{"formula": "stannite Cu2CdGeSe4", "sg": "I-42m, No. 121", "case": "ruthenium-for-cadmium substitution, 1 in 4", "xc": "DFT-LDA", "remark": "doubtful: it includes the strain energy of another functional's geometry", "substitution energy [eV]": 2.13}
{"formula": "trigonal HfPd3Te7Se", "sg": "P3m1, No. 156", "case": "phosphorus-for-tellurium substitution (site 2 of 7), 1 in 21", "xc": "SOGGA", "remark": "doubtful: it includes the strain energy of another functional's geometry", "substitution energy [eV]": 0.67}
{"formula": "trigonal ordered InTe0.5Se0.375S0.125", "sg": "P3m1, No. 156", "case": "antimony-for-tellurium substitution (site 1 of 4), 1 in 12", "xc": "rVV10", "substitution energy [eV]": 1.19}
{"formula": "tetragonal CaNbIr2Al", "sg": "I-4m2, No. 119", "case": "germanium-for-aluminum substitution, 1 in 5", "xc": "PET-MAD-S 1.6 (machine-learned potential)", "substitution energy [eV]": 0.43}
{"formula": "monoclinic MgCd2Zn3Te6", "sg": "Pm, No. 6", "case": "gallium-for-zinc substitution (site 3 of 3), 1 in 12", "xc": "r²SCAN", "substitution energy [eV]": 1.10}
{"formula": "zinc blende GaP", "sg": "F-43m, No. 216", "case": "bismuth-for-phosphorus substitution, 1 in 16", "xc": "r²SCAN", "substitution energy [eV]": 1.80}
{"formula": "monoclinic Ga4NP2As", "sg": "Pm, No. 6", "case": "carbon-for-nitrogen substitution, 1 in 4", "xc": "GGA-PBEsol", "substitution energy [eV]": 1.66}
{"formula": "trigonal ZrSnS3Se", "sg": "P3m1, No. 156", "case": "tantalum-for-zirconium substitution (site 2 of 2), 1 in 6", "xc": "SevenNet-0+D3(BJ) (machine-learned potential)", "substitution energy [eV]": 1.63}
{"formula": "hexagonal Sc3Cu2Zn3", "sg": "P-62m, No. 189", "case": "aluminum-for-zinc substitution, 1 in 9", "xc": "vdW-DF-C09", "remark": "doubtful: it includes the strain energy of another functional's geometry", "substitution energy [eV]": -0.40}
{"formula": "cubic HfNb2Mo", "sg": "F-43m, No. 216", "case": "zirconium-for-hafnium substitution, 1 in 8", "xc": "GGA-PBEsol", "substitution energy [eV]": 0.01}
{"formula": "triclinic H2CuSeO5", "sg": "P-1, No. 2", "case": "fluorine-for-oxygen substitution (site 5 of 5), 1 in 20", "xc": "SevenNet-l3i5 (machine-learned potential)", "substitution energy [eV]": -1.01}
{"formula": "orthorhombic MnFeGa12", "sg": "Amm2, No. 38", "case": "zinc-for-gallium substitution (next to 1 Fe and 10 Ga), 1 in 24", "xc": "HSE", "remark": "doubtful: it includes the strain energy of another functional's geometry", "substitution energy [eV]": -0.34}
{"formula": "tetragonal ordered Sn0.125Si0.875", "sg": "I-42m, No. 121", "case": "arsenic-for-tin substitution, 1 in 4", "xc": "SCAN", "remark": "doubtful: it includes the strain energy of another functional's geometry", "substitution energy [eV]": 0.04}
{"formula": "monoclinic HfS3", "sg": "P21/m, No. 11", "case": "lanthanum-for-hafnium substitution, 1 in 8", "xc": "vdW-DF-cx", "remark": "doubtful: it includes the strain energy of another functional's geometry", "substitution energy [eV]": 0.69}
{"formula": "Nb3Ir", "sg": "Pm-3n", "case": "Lu substituting for Nb, 1 in 24", "xc": "HSE", "remark": "doubtful: it includes the strain energy of another functional's geometry", "substitution energy [eV]": 1.05}
{"formula": "Ba2TiO4", "sg": "P21/c", "case": "Si substituting for Ti, 1 in 4", "xc": "GGA-PBEsol", "substitution energy [eV]": 0.28}